Task: estimate the SCAN+rVV10 result for monoclinic CsPF4 in #5.
Answer: electron effective mass 1.31 m₀

Task: estimate the DSH result for La2Y2O4I3Br in I4mm (on the lattice of La2Bi2O4I3Br).
Answer: calculated smallest valence-to-conduction band gap at the same k-point 5.528 eV